First-principles data

Y$_6$Al$_2$SiS$_{14}$ [P3, trigonal] was studied in HSE06, where its electronic permittivity equals 6.07, its refractive index equals 2.46, its birefringence equals 0.023, its reflectance below the gap equals 0.178 and its electronic polarisability equals 72.4 Å³ per formula unit.

Ca$_3$Ga$_4$O$_9$ [Cmm2, orthorhombic] was studied in HSE06, where its electronic permittivity equals 3.12, its refractive index equals 1.77, its birefringence equals 0.001, its reflectance below the gap equals 0.077 and its electronic polarisability equals 21.1 Å³ per formula unit.